Computed values

S1 Sc2 Te1 (R3m, rhombohedral), under biaxial strain of -2% in the (112̄0) plane
functional: PBEsol
remark: without LO-TO splitting
highest zone-center phonon: 375 cm-1

As2 B3 Sb1 (P3m1, trigonal), under biaxial strain of -0.75% in the (101̄0) plane
functional: PBEsol
energy relative to the unstrained cell: 1.800 meV/atom
mean in-plane stress, positive in tension: -2.428 GPa

alpha-ZnCl₂
functional: PBEsol
density: 2.909 g/cm³
mean distance to the nearest neighbour: 2.266 Å
mean distance from Zn to its 4 nearest neighbours: 2.266 Å
experimental value: density 2.91 g/cm³ (α)

wurtzite SiC, +2.4% strain applied along the [11̄00] axis
functional: GFN1-xTB (tight binding)
energy relative to the unstrained cell: 6.999 meV/atom
uniaxial stress, positive in tension: 8.262 GPa